With r²SCAN+rVV10, we obtain for the (11-26) surface of HgCd4S5 (R3m) (remark: perhaps lowered by a distortion) a surface energy σ of 0.70 J m⁻².
With HSE06 hybrid DFT, we obtain for BiSbTe2S (R3m) a calculated smallest direct gap of 0.64 eV.
With r²SCAN+rVV10, we obtain for AgSn2As3(11-1) (Cc) a surface energy σ of 0.65 J m⁻².
Calculations on W3MoSe8 (P-6m2) with DD-r²SCANH with spin-orbit coupling yield a calculated band gap of 1.34 eV.